According to optB88-vdW, Ti3Pd in I4/mmm (remark: doubtful: it includes the strain energy of another functional's geometry) has a formation enthalpy of -0.26 eV atom⁻¹.